Calculated properties

compound & case & theory & remark & result \\
\hline
protonolysis reaction ZrF4 + (CH3)2NNH2 → Zr(CH3N(CH3)NH)F3 + HF in the gas phase & - & ωB97M-V//ωB97X-D3(BJ) & this method missed its lab check on transition metals' reaction enthalpies & ΔH$_r$(T = 298 K) 50.3 kJ/mol; reaction Gibbs free energy (T = 100 °C, p = 1 bar) 58.6 kJ/mol; reaction Gibbs free energy (T = 200 °C, p = 1 bar) 61.0 kJ/mol; reaction Gibbs free energy (T = 300 °C, p = 1 bar) 63.1 kJ/mol; reaction Gibbs free energy (T = 400 °C, p = 1 bar) 65.2 kJ/mol \\
bilayer of GaSe-type Ga2SSe (Se-Ga-Ga-S from the bottom) on GaS in AbbA BaaB stacking & stacking listed bottom to top, anions in uppercase, layers strained to a common in-plane lattice constant & r²SCAN+rVV10 & not checked against measurements & calculated E$_{gap}$ 2.21 eV \\
ZnTe (F-43m) with Ga on 3.12% of the Zn sites (5.6×10²⁰ cm⁻³) & periodic array of neutral dopants, at the undoped r2SCAN+rVV10 lattice, no spin-orbit coupling & LAK on r²SCAN geometries & not checked against measurements & valence-band shift ΔE$_v$ relative to the undoped crystal, aligned at the host cores -0.010 eV; retained spectral weight at the valence band maximum (VBM) 100 %; atom-projected weight of Ga at the valence band edge E$_V$ 0.3 %; VB edge exchange splitting (minority spin minus majority spin) 0.012 eV \\
regular Hf–O bond near the HfO$_2$/GaAs(110) interface & 1.8 Å into the amorphous HfO2 from interface 1, the upper (110) face of GaAs against HfO2, total charge 0, reaction: Hf-O + H2 → Hf-H + H-O & r2SCAN & one path at one site in one model; the reactants have a lower arrangement; the products have a lower arrangement; not checked against measurements & ΔE$_{rxn}$ 0.75 eV \\
Ta substituting for Al at the (211) twin boundary in θ-CuAl2 & 1.36 solute atoms per nm² & LAK + Landauer transport & the same calculation in r2SCAN missed its lab check on pure metals' clean boundaries; may include another fault beside the boundary; may not be converged & increase in resistance-area product over the clean boundary 0.12 fΩ m²; resistance-area product 1.07 fΩ m²; R̄ 49.9 %; G/A (Landauer) 0.4673 ×10¹⁵ S/m² \\
a-Ga-Zn-O (cation ratio Ga:Zn = 5:1) & O atom (bonded to 3 Ga; 3.88 Å from the defect) at an O vacancy (charge +2; the missing O was bonded to 3 Ga; nearest metals Ga at 2.3 Å, Ga at 2.3 Å, Ga at 2.9 Å, Ga at 3.0 Å and Zn at 3.3 Å) & HSE06 on r²SCAN geometries & such values missed their lab check; a learned potential made the glass; includes a lasting rearrangement of the glass & ¹⁷O QCC (C_Q) 4.76 MHz \\
Ir(111) (clean surface) & surface Ir atom (bonded to H and 9 Ir; 0.1 Å above the adsorbate-free surface's top heavy atom) beside the adsorbed product of the step OH* → O* + H* (earlier: OH is adsorbed alone), adsorption density 0.98 nm⁻² & r²SCAN ΔSCF on r²SCAN+rVV10 geometries & the product may have lower forms & Ir 4f7/2 binding energy (referenced to the Fermi level, calibrated to one measured line) 60.49 eV; Ir 4f7/2 core-level shift with respect to the substrate line -0.32 eV; ΔBE_initial(Ir 4f7/2) vs. substrate peak -0.49 eV; screening component of the substrate-referenced iridium 4f7/2 binding-energy shift 0.17 eV \\
low-density amorphous InGaZnO$_4$ (4.75 g/cm³) & O atom (bonded to 1 In and 2 Zn; 3.52 Å from the defect) at an O vacancy holding two H (charge 0; as two H on metals; the missing O was bonded to 2 In, 1 Ga and 1 Zn; nearest metals In at 2.0 Å, Ga at 2.3 Å, Zn at 2.6 Å, In at 2.6 Å and Zn at 3.5 Å) & LAK on r²SCAN geometries & such values missed their lab check; a learned potential made the glass; includes a lasting rearrangement of the glass & ¹⁷O QCC (C_Q) 5.60 MHz \\
hydroxylated β-Ga2O3(010), with 5.8 terminal OH and 5.8 bridging OH per nm² & reaction O-SnCl3* + H2O → O-SnCl2(OH)* + HCl (co-reactant's ligand exchange; following O-H* + SnCl4 → O-SnCl3* + HCl; the grafted Sn is bonded to one O and two OH of the surface), 1.37 nm² cell & r²SCAN+rVV10 & - & d_Sn-O (new bond, final state) 1.96 Å \\
the gas-phase protolysis Rh(hfac)(CO)2 + HCOOH → Rh(HCOO)(CO)2 + Hhfac & Hhfac: hexafluoroacetylacetone (enol), hfac: hexafluoroacetylacetonate & ωB97M-V//ωB97X-D3(BJ) & this method missed its lab check on transition metals' reaction enthalpies & ΔH$_r$(T = 298 K) 52.3 kJ/mol; reaction Gibbs free energy (T = 100 °C, p = 1 bar) 45.5 kJ/mol; reaction Gibbs free energy (T = 200 °C, p = 1 bar) 43.2 kJ/mol; reaction Gibbs free energy (T = 300 °C, p = 1 bar) 40.7 kJ/mol; reaction Gibbs free energy (T = 400 °C, p = 1 bar) 38.2 kJ/mol \\
m-HfO$_2$(001), bare and reconstructed, then with O replaced by 2 F at 5.7 per nm² & recoil ejection of HfF4 from the surface, collective outward surface-normal recoil of 11.91 eV on HfF$_4$ with its co-shared ligands, 3 Hf-O and 3 F-Hf substrate bonds, Hf 1.69 Å below the highest atom, 1.06 nm² cell, 0 K, one trajectory & r²SCAN molecular dynamics & may be off, as the trajectory didn't conserve energy well & strongest force attracting the HfF$_4$ species back towards the surface 5.75 eV/Å; upward displacement of the HfF$_4$ at maximum restoring force 0.50 Å; polar ejection angle θ of HfF$_4$ at the moment of escape 13 °; in-plane COM kinetic energy of the outgoing HfF$_4$ as it escapes the surface 0.07 eV; rotation-vibration kinetic energy of the HfF$_4$ fragment as it breaks free of the surface 1.15 eV; instantaneous kinetic energy of the substrate atoms as the HfF$_4$ breaks clear 1.21 eV \\
bare tetragonal SrTiO3(001), TiO2-ended & ordered monolayer of the sulfonic acid C8H18O3S (R-SO3H → RSO3* + H*, R = octyl, H* on a surface anion), grafting density 3.3 molecules/nm², 1 per simulation cell & BEEF-vdW on rev-vdW-DF2 geometries & this kind of calculation missed its lab check; such changes were mostly too negative & work function change upon coating (vacuum level shift, no band bending) -1.06 eV \\
H$_3$O⁺-mediated hydrolytic cleavage of the Si–Si bond in the silicon model cluster Si(SiH$_3$)$_3$-SiH$_3$ in aqueous acid & 3 more waters included explicitly, 1 mol dm⁻³ etchant, proceeds dissociatively & LC-ωPBE-D3(BJ)/SMD//B3LYP-D4 & this method missed its lab check; the change with temperature is unreliable; probably too high, as the hydronium must stay beside the bond & log10 k (Eyring, per bond, k in s⁻¹, 80 °C, 1 M etchant) -20.6; log10 k (Eyring, per bond, k in s⁻¹, 160 °C, 1 M etchant) -15.9 \\
2H-AlN & Ge$_{\mathrm{Al}}$–Ca$_{\mathrm{Al}}$ complex, charge +1, spin 1/2, about C1 symmetry, nucleus: Ca with 5 N at 2.17 to 2.90 Å, part of the defect, 2.21 Å from the atom with the most spin & r²SCAN on HSE06 geometries & the isotropic part lacks core polarization & ⁴³Ca Fermi contact coupling -11.3 MHz; anisotropic ⁴³Ca hyperfine constant b (A∥ = a + 2b) -8.44 MHz \\
amorphous In-Zn oxide (In:Zn = 1:3) & O atom (bonded to 2 In and 2 Zn at 1.89 to 2.43 Å), defect-free, quenched sample 7 & r²SCAN with semicore states & such values missed their lab check; a learned potential made the glass & ¹⁷O QCC (C_Q) 3.48 MHz \\
SiH(CH$_3$)$_2$(N(CH$_3$)$_2$) + SiH$_4$ → SiH$_2$(CH$_3$)(N(CH$_3$)$_2$) + SiH$_3$CH$_3$ (gas phase, ligand exchange) & - & transition-state theory with Eckart tunneling on r²SCAN-D4//ωB97X-D3(BJ) & not checked against measurements & log₁₀ of the rate coefficient in cm³ molecule⁻¹ s⁻¹ at 100 °C in the high-pressure limit -49.4; log₁₀ of the rate coefficient in cm³ molecule⁻¹ s⁻¹ at 200 °C in the high-pressure limit -42.1; log₁₀ of the rate coefficient in cm³ molecule⁻¹ s⁻¹ at 300 °C in the high-pressure limit -37.2; log₁₀ of the rate coefficient in cm³ molecule⁻¹ s⁻¹ at 400 °C in the high-pressure limit -33.8 \\
scission by HF(aq) with H$_3$PO$_4$(aq) of the Si–N bond in the Si(NH$_2$)$_2$(OH)-NH$_2$ cluster model of SiN_x & microsolvated by 3 additional H2O, c(preassociated etchant) = 1 mol/L, associative path & ωB97M-V/SMD//B3LYP-D4 & this method missed its lab check; ωB97M-V's Si-N barriers are far below those from measured etch rates & contribution of the gas-phase electronic energy to Δ‡G at T = 25 °C 126.0 kJ/mol; implicit solvation term in ΔG‡ (25 °C) -78.3 kJ/mol; ZPE contribution to ΔG‡ at 25 °C -3.5 kJ/mol; thermal enthalpy term in the activation free energy at 25 °C 1.1 kJ/mol; −TΔS‡ at 25 °C -2.4 kJ/mol \\
anatase TiO2 with 1 P for Ti and 1 N for O in 16 formula units & lowest arrangement found, stress-free, space group P1, the ideal anatase cell's axes a ≤ b & r²SCAN+rVV10 & not checked against measurements; includes local shifts around the defects & mean polar displacement Δ_Ti along a 0.033 Å; mean Ti polar displacement along the b axis 0.005 Å; average Ti polar off-centering along c 0.019 Å \\
the product complex of the gas-phase ligand exchange MoO(CH3)2Cl2 + Al(CH3)3 → MoO(CH3)3Cl + Al(CH3)2Cl & singlet & PBE0-D3(BJ)//ωB97X-D3(BJ) (ωB97X-V for some structures) & not checked against measurements & enthalpy relative to the separated reactants at 298 K -137.7 kJ/mol \\
silanol-terminated SiO$_2$ (α-cristobalite, (101) face) with 4.9 single ≡Si–OH sites per nm² & Mo atom (in C8H19MoN2S; bonded to 2 N and S, and to O of the surface) of the adsorbed product of the step O-Mo(NtBu)2(NMe2)* + H2S → O-Mo(NtBu)2(SH)* + HNMe2 (earlier: Mo(NtBu)2(NMe2)2 binds at O-H and loses NMe2 as HNMe2), adsorption density 0.61 nm⁻² & r²SCAN+rVV10 & the product may have lower forms & shortest Mo–N bond 1.73 Å; max. Mo-N bond distance 1.74 Å; Mo-S bond distance 2.37 Å; Mo(adsorbate)-O(surface) bond distance 1.91 Å; height relative to the topmost heavy atom of the surface before adsorption 1.5 Å \\
zircon (ZrSiO$_4$) & P$_{\mathrm{Si}}$–N$_{\mathrm{O}}$ complex, charge -1, spin 1/2, about C1 symmetry, nucleus: P with 3 O at 1.55 to 1.57 Å and 1 N at 1.56 Å, part of the defect, 3.68 Å from the atom with the most spin & DD-PBE0 on HSE06 geometries & this charge is never the stable one; the isotropic part lacks core polarization & isotropic ³¹P hyperfine coupling constant 0.90 MHz; anisotropic part of the ³¹P hyperfine tensor, (A∥ − a$_{iso}$)/2 1.71 MHz \\
interstitial H near the SiO$_2$/Al$_{0.25}$Ga$_{0.75}$N interfaces on both polar faces & 0.0 Å into the amorphous SiO2 from interface 2, the N face, (000-1), of Al0.25Ga0.75N against SiO2, bonded to 1 O at charge +1, bonded to 1 N at charge -1 & HSE06 & one site in one model; its depth differs with its charge & integrated spin density in charge state +1 0.00 μ_B; shortest bond distance from the H atom, to a neighbouring O, charge state +1 0.968 Å; IAO-based partial atomic charge on H at total charge +1 0.44 e \\
a free-standing (110) film of 6 cation layers cut from rutile (P42/mnm) TiO2 & 2×1 cell, bare, doped with 1 Be for Ti and 1 O vacancy per 38 Å² cell, dopants in the middle layers & r²SCAN+rVV10 & not checked against measurements & average bond-vector change from doping in the 1-from-surface cation layer, both-face mean 0.01 Å; average bond-vector change from doping in the 2-from-surface cation layer, both-face mean 0.03 Å; average bond-vector change from doping in the 3-from-surface cation layer, both-face mean 0.35 Å \\
Cl adatom on Pd(111) & - & PBEsol & not checked against measurements & E$_b$ of the adatom relative to the free atom (negative = bound) -3.568 eV \\
O_i near the Al$_2$SiO$_5$/GaN(0001) interface & 1.3 Å into amorphous Al$_2$SiO$_5$ from interface 2 (N face, (000$\bar{1}$), of GaN against Al$_2$SiO$_5$), bonded to 2 Al + 1 Si at charge +2 and to 3 Al at charge -2 & r2SCAN & one site in one model; shallow levels aren't counted; includes a wider rearrangement of the stack; the defect moves or rebonds away from this site; its depth differs with its charge & q(E$_F$ = E$_{VBM}$), GaN 0.00 e; charge state with the lowest formation energy for E$_F$ at the CBM of GaN -2 e \\
3C-SiC & Mg$_{\mathrm{Si}}$, 3C polytype, charge 0, spin 1, about C3v symmetry, nucleus: C with 4 Si at 1.88 to 1.89 Å, 2.92 Å from the atom with the most spin, mean of 6 alike & r²SCAN on HSE06 geometries & in a test radical the isotropic part was over 25% off the all-electron value & carbon-13 contact hyperfine coupling 6.52 MHz; dipolar ¹³C hyperfine coupling constant T (A∥ = a$_{iso}$ + 2T) 2.85 MHz \\
In_i near the a-HfO$_2$/a-InGaZn$_4$O$_7$ interface & 2.7 Å into the amorphous HfO2 from interface 1, bonded to 5 O at charge +3, bonded to 2 Hf + 3 O at charge +1, Fermi level at the VBM of amorphous InGaZn4O7, against tetragonal In & HISS & one site in one model; not converged with the cell's size; a hybrid's energy for a metal is a doubtful reference; not checked against measurements & formation energy (q = +3) -10.45 eV; formation energy (q = +2) -4.98 eV \\
acid hydrolysis of the Ge-O bond in GeH$_3$-OH by aqueous H$_3$O⁺ & plus 3 explicit H2O, etchant conc. 1 M, proceeding associatively & ωB97M-V/C-PCM//B3LYP-D4 & this method missed its lab check; the change with temperature is unreliable & log10 k (Eyring, per bond, k in s⁻¹, 80 °C, 1 M etchant) 6.6; log10 k (Eyring, per bond, k in s⁻¹, 160 °C, 1 M etchant) 6.3 \\
amorphous In-Ga oxide (In:Ga = 1:1) & O atom (neighbours Ga at 1.90 Å (which has 4 O), In at 2.11 Å (5 O), In at 2.22 Å (6 O), Ga at 2.34 Å (6 O)), defect-free, quenched sample 6, 1 eV broadening, energy scale calibrated to ZnO's measured peak & LAK with a full core hole on r²SCAN geometries & such values missed their lab check; a learned potential made the glass & rising-edge energy at 0.25 Mb in the O K-edge absorption spectrum 531.82 eV; center of gravity of the O K-edge absorption from 528 to 548 eV 538.42 eV; 1st peak energy in O K-XANES (of 4 peaks) 533.6 eV; E$_{peak}$ (O K-edge XAS, 2nd of 4 peaks) 537.0 eV; hν at O K-edge XAS peak 3 of 4 540.4 eV; position of the 4th of 4 absorption peaks at the O K edge 543.2 eV \\
monolayer WS$_2$ capped with amorphous HfO$_2$ & O atom (bonded to 3 Hf at 2.07 to 2.23 Å; 0.0 Å from the defect's centre; 1.6 Å into the amorphous HfO2 from the interface) at an O dangling bond (backed by three Hf) (charge -1; 1.6 Å into the amorphous HfO2 from the interface) in a stack & r²SCAN ΔSCF on HSE06+D3(BJ) geometries & atoms' shifts narrowly missed their lab check; one small model of the interface & O 1s binding energy shift with respect to the same atom without the defect -2.44 eV \\
a 3-atom Co cluster on bare C54-TiSi2(001) & lowest form found, including any reaction with the surface & r²SCAN+rVV10 & may include a change of the surface itself; it reacts with the surface, and a lower structure may well be missing; the thin slab distorts; the surface is metastable, as it has a lower form & minimum intra-cluster Co-Co bond length 2.32 Å; d$_{min}$(Si_surf) 2.13 Å; Q$_{Bader}$ of the cluster -2.68 e; Hirshfeld-partitioned net spin moment on the supported cluster 2.0 μ_B; cluster–support adhesion energy, E$_{adh}$ (gas-phase cluster fixed in the adsorbed geometry as reference, positive for binding) 12.83 eV \\
Cl on O's site in amorphous Ga-Zn oxide (Ga:Zn = 1:1) & mean over sites & HSE06 & a learned potential made the glass; not checked against measurements & energy of reaction of ½Cl$_2$ with the oxygen vacancy of charge 0 to give a filled site of charge +1 (Fermi level at the bottom of the conduction band, negative if energetically favourable) -1.44 eV; energy of reaction of ½Cl$_2$ with the oxygen vacancy of charge +2 to give a filled site of charge +1 (Fermi level at the bottom of the conduction band, negative if energetically favourable) -2.74 eV \\